DFT results

Sc2NO (C2/c, no. 15) by PBEsol -> volume 11 Å³ per atom
Co5Ni2 (C2/m), (001) surface, 5.4 Å film by r2SCAN+rVV10 -> work function 4.4 eV